r2SCAN+rVV10 run on free-standing (100) slab of monoclinic (P21/c) Hf₀.₅Zr₀.₅O₂ with 6 cation layers, layer-by-layer Hf/Zr alternation, 1 O per surface exchanged for F (2 F per O) in a 27 Å² cell (remark: not checked against measurements) finished: ⟨M–O⟩ bond length of 4-coordinated surface O atoms = 2.22 Å, mean net Bader charge of surface O coordinated to 4 metal atoms = -1.37 e